Calculated properties

Slack's formula on r2SCAN's elastic constants predicts that Zn₂GeO₄ (zinc germanate) (I4̄2d, no. 122) has a κ_lat at 300 K from Slack's equation of 2.0 W/m·K.